DFT results

Mn2CoNi (P4/mmm) / PBEsol / min. optical phonon freq. at Γ (imag. as negative) 198.7 cm-1
ScVAl2 (Pmmm) / MACE-MPA-0 (machine-learned potential) / min. optical phonon freq. at Γ (imag. as negative) 114.1 cm-1
AgCu2Al3 (P2/m) / EAM (force field) (remark: doubtful: it relaxed to a cell whose proportions differ from the given one's by over 8%) / min. optical phonon freq. at Γ (imag. as negative) 80.53 cm-1
MgCo3O4 (C2/m) / PET-OMat-S (machine-learned potential) (remark: not the ground state) / min. optical phonon freq. at Γ (imag. as negative) 158.4 cm-1
Al4C2Si (R-3m) / PBE / min. optical phonon freq. at Γ (imag. as negative) 140.0 cm-1
Fe2AsI (P-6m2) / MACE-MPA-0 (machine-learned potential) / min. optical phonon freq. at Γ (imag. as negative) 55.42 cm-1
In5P3Sb2 (I-4m2) / PET-OMAD-S (machine-learned potential) / min. optical phonon freq. at Γ (imag. as negative) 33.87 cm-1
PtZnSn2 (P-3m1) / PBE / min. optical phonon freq. at Γ (imag. as negative) 73.31 cm-1
AuCuSn2 (P-3m1) / PET-MAD-S 1.6 (machine-learned potential) / min. optical phonon freq. at Γ (imag. as negative) 69.72 cm-1
In3Ga2AsSb4 (R3m) / PET-OMat-S (machine-learned potential) / min. optical phonon freq. at Γ (imag. as negative) 25.75 cm-1
In5P2As3 (R3m) / PBE / min. optical phonon freq. at Γ (imag. as negative) 32.08 cm-1
Ni2InSb (Pmn21) / SevenNet-0 (machine-learned potential) / min. optical phonon freq. at Γ (imag. as negative) 49.87 cm-1
Sc2AlIn3N6 (C2/m) / PET-MAD-S 1.6 (machine-learned potential) / min. optical phonon freq. at Γ (imag. as negative) 137.0 cm-1
HfSn3S4Se4 (Pm) / PET-OMat-S+D3(BJ) (machine-learned potential) / min. optical phonon freq. at Γ (imag. as negative) 37.35 cm-1
YIrCoSi2 (I-4m2) / PET-OMat-S (machine-learned potential) / min. optical phonon freq. at Γ (imag. as negative) 138.9 cm-1
Mn3Zn2Al (P4/mmm) / PBE / min. optical phonon freq. at Γ (imag. as negative) 110.1 cm-1